{"formula": "wurtzite AlN with Mg on 16.7% of the cation sites and Si on 16.7% of the cation sites", "case": "(0001) film at -2% biaxial strain, one quasi-random Al32Mg8Si8N48 cell, single domain", "xc": "DFT (PBEsol)", "remark": "the same calculation in r2SCAN+rVV10 missed its lab check", "piezoelectric constant d33,f of a clamped film (along its normal) [pm/V]": 3.07}
{"formula": "AlN (wurtzite), Sc content 25% of cation sites", "case": "(0001)-oriented film at -2% biaxial strain, single Al36Sc12N48 special quasirandom structure, monodomain", "xc": "r2SCAN+rVV10", "remark": "not checked against measurements", "piezoelectric constant d33,f of a clamped film (along its normal) [pm/V]": 5.49}
{"formula": "ZrO2:Si (Pca2₁, Si on 6.25% of cation sites)", "case": "biaxially strained (0%) (111) film, one Zr30Si2O64 special quasi-random supercell, monodomain state, direction 1 the long axis and direction 3 the polar axis, with P measured from fluorite", "xc": "DFT (PBEsol)", "remark": "not checked against measurements", "piezoelectric constant d33,f of a clamped film (along its normal) [pm/V]": -2.97}
{"formula": "Hf0.5Zr0.5O2:Ce (Pca2₁, Ce on 6.25% of cation sites)", "case": "biaxially strained (+3%) (001) film, one Hf15Zr15Ce2O64 special quasi-random supercell, monodomain state, direction 1 the long axis and direction 3 the polar axis, with P measured from fluorite", "xc": "DFT (PBEsol)", "remark": "not checked against measurements", "piezoelectric constant d33,f of a clamped film (along its normal) [pm/V]": -8.23}
{"formula": "polar orthorhombic (Pca21) HfO2", "case": "film orientation (011), biaxial strain +1%, domain state: single, tensor axes: 1 = long axis, 3 = P direction from the fluorite reference", "xc": "DFT-LDA", "remark": "not checked against measurements", "piezoelectric constant d33,f of a clamped film (along its normal) [pm/V]": -1.73}
{"formula": "polar o-ZrO2 with 3.12% of the cations replaced by Mg and 1.56% of the O sites left vacant as compensation", "case": "biaxially strained (0%) (001) film, one Zr31MgO63 special quasi-random supercell, monodomain state, direction 1 the long axis and direction 3 the polar axis, with P measured from fluorite", "xc": "DFT-LDA", "remark": "not checked against measurements", "piezoelectric constant d33,f of a clamped film (along its normal) [pm/V]": -4.29}
{"formula": "polar orthorhombic (Pca21) ZrO2", "case": "(001) film at +2% biaxial strain, single domain, axis 1 the long one and 3 along the polarization as counted from fluorite", "xc": "DFT (PBEsol)", "remark": "not checked against measurements", "piezoelectric constant d33,f of a clamped film (along its normal) [pm/V]": -6.59}
{"formula": "polar o-Hf0.5Zr0.5O2 with 6.25% of the cations replaced by Ga and 1.56% of the O sites left vacant as compensation", "case": "biaxially strained (0%) (001) film, one Hf15Zr15Ga2O63 special quasi-random supercell, monodomain state, direction 1 the long axis and direction 3 the polar axis, with P measured from fluorite", "xc": "DFT (PBEsol)", "remark": "not checked against measurements", "piezoelectric constant d33,f of a clamped film (along its normal) [pm/V]": -3.10}
{"formula": "polar o-Hf0.5Zr0.5O2 co-doped with cation-site V (12.5%) and anion-site N (6.25%)", "case": "zero stress, single Hf14Zr14V4O60N4 SQS, single domain, axis 1 ∥ long axis, axis 3 ∥ P (fluorite reference)", "xc": "r2SCAN meta-GGA", "remark": "not checked against measurements; the polar phase is strongly distorted", "piezoelectric constant d33,f of a clamped film (along c) [pm/V]": -5.85}
{"formula": "polar orthorhombic (Pca21) Hf0.5Zr0.5O2", "case": "biaxially strained (+2%) (001) film, one Hf16Zr16O64 special quasi-random supercell, monodomain state, direction 1 the long axis and direction 3 the polar axis, with P measured from fluorite", "xc": "r2SCAN+rVV10", "remark": "not checked against measurements", "piezoelectric constant d33,f of a clamped film (along its normal) [pm/V]": -6.04}
{"formula": "ZrO2:Ce (Pca2₁, Ce on 6.25% of cation sites)", "case": "biaxially strained (-1%) (111) film, one Zr30Ce2O64 special quasi-random supercell, monodomain state, direction 1 the long axis and direction 3 the polar axis, with P measured from fluorite", "xc": "DFT (PBEsol)", "remark": "not checked against measurements", "piezoelectric constant d33,f of a clamped film (along its normal) [pm/V]": -3.39}
{"formula": "wurtzite AlN with Sc on 8.33% of the cation sites", "case": "(0001) film at 0% biaxial strain, one quasi-random Al44Sc4N48 cell, single domain", "xc": "r2SCAN+rVV10", "remark": "not checked against measurements", "piezoelectric constant d33,f of a clamped film (along its normal) [pm/V]": 5.30}
{"formula": "AlN (wurtzite), Sc content 33.3% of cation sites", "case": "(0001)-oriented film at +3% biaxial strain, single Al32Sc16N48 special quasirandom structure, monodomain", "xc": "r2SCAN meta-GGA", "remark": "not checked against measurements; functionals disagree widely", "piezoelectric constant d33,f of a clamped film (along its normal) [pm/V]": 24.74}
{"formula": "GaN (wurtzite), La content 16.7% of cation sites", "case": "(0001)-oriented film at +2% biaxial strain, single Ga40La8N48 special quasirandom structure, monodomain", "xc": "DFT-LDA", "remark": "the same calculation in r2SCAN+rVV10 missed its lab check", "piezoelectric constant d33,f of a clamped film (along its normal) [pm/V]": 4.77}
{"formula": "GaN (wurtzite), La content 8.33% of cation sites", "case": "(0001)-oriented film at +2% biaxial strain, single Ga44La4N48 special quasirandom structure, monodomain", "xc": "DFT-LDA", "remark": "the same calculation in r2SCAN+rVV10 missed its lab check", "piezoelectric constant d33,f of a clamped film (along its normal) [pm/V]": 3.96}
{"formula": "polar o-Hf0.5Zr0.5O2 with 6.25% of the cations replaced by Y and 1.56% of the O sites left vacant as compensation", "case": "biaxially strained (-1%) (001) film, one Hf15Zr15Y2O63 special quasi-random supercell, monodomain state, direction 1 the long axis and direction 3 the polar axis, with P measured from fluorite", "xc": "DFT-LDA", "remark": "not checked against measurements", "piezoelectric constant d33,f of a clamped film (along its normal) [pm/V]": -3.26}